trigonal HfTiSnO6 (hafnium titanium tin oxide) [P312], at 4.5 GPa by DFT-r2SCAN (remark: without LO-TO splitting) -> highest Γ-point phonon frequency 752 1/cm